First-principles data

Compound & Symmetry & System & Functional & Remark & Result \\
\hline
zinc aluminum selenide & R$\bar{3}$m & +1% biaxial strain in the (0001) plane & r²SCAN-L & - & hole eff. mass (directional harmonic avg.) 0.769 m_e \\
C$_{4}$CoHgN$_{4}$Se$_{4}$ & I$\bar{4}$ & +0.8% biaxial strain in the (001) plane & HISS & - & hole eff. mass (directional harmonic avg.) 2.536 m_e; largest single-site spin moment (m$_{max}$) 2.623 μB \\
AgLaO$_{4}$Ti & P4/nmm & at 9 GPa & DFT-PBEsol & - & hole eff. mass (directional harmonic avg.) 1.100 m_e \\
zirconium molybdate & C2/m & -0.8% uniaxial strain along [001] & rev-vdW-DF2 & - & hole eff. mass (directional harmonic avg.) 2.316 m_e; strain energy E$_{s}$ 0.195 meV/atom; uniaxial stress (tension positive) -0.086 GPa \\
C$_{14}$H$_{9}$I & Pnma & at 6 GPa & rVV10 & doubtful & hole eff. mass (directional harmonic avg.) 1.520 m_e \\
NiAs-type barium oxide & P6$_{3}$/mmc & -1% biaxial strain in the (10-10) plane & DFT-r2SCAN & doubtful: two programs disagree under PBEsol & hole eff. mass (directional harmonic avg.) 0.879 m_e \\
Mg2SiS4 & P-3m1 & - & DFT-PBEsol & - & hole eff. mass (directional harmonic avg.) 2.438 m_e; G$_{VRH}$ 27.47 GPa; Hill Young's modulus E$_{H}$ 70.93 GPa; second-order elastic constant C$_{11}$ 80.64 GPa; second-order elastic constant C$_{12}$ 40.94 GPa \\
O$_{9}$Sb$_{2}$Sr$_{3}$Zn & P$\bar{3}$m1 & - & DFT-PBEsol & doubtful & hole eff. mass (directional harmonic avg.) 0.976 m_e \\
rock-salt sodium fluoride & - & +0.8% biaxial strain in the (001) plane & PBEsol+D3(BJ) & - & hole eff. mass (directional harmonic avg.) 2.298 m_e; strain energy E$_{s}$ 0.326 meV/atom; average in-plane stress (tensile positive) 1.074 GPa \\
SnCl2F & I4/mmm & at 4 GPa & PBEsol+D3(BJ) & doubtful: the gap is so narrow that the bands may be inverted & hole eff. mass (directional harmonic avg.) 0.394 m_e \\
Ba$_{3}$O$_{9}$Ti$_{2}$Zr & Amm2 & +1% biaxial strain in the (001) plane, other dimensions held & AK13 & doubtful & hole eff. mass (directional harmonic avg.) 1.746 m_e \\
CdMg$_{4}$S$_{6}$Zn & P2/m & - & SCAN & - & hole eff. mass (directional harmonic avg.) 0.793 m_e \\
gamma-nitrogen & - & - & r²SCAN+D3(BJ) & doubtful & hole eff. mass (directional harmonic avg.) 4.597 m_e \\
lanthanum lutetium oxide & P3m1 & +0.75% uniaxial strain along [11-20] & AM05 & - & hole eff. mass (directional harmonic avg.) 1.097 m_e \\
carbon dioxide & P6$_{2}$22 & - & rev-vdW-DF2 & doubtful & hole eff. mass (directional harmonic avg.) 1.698 m_e \\
BiInO$_{7}$Si$_{2}$ & C2 & - & rVV10 & doubtful & hole eff. mass (directional harmonic avg.) 1.321 m_e \\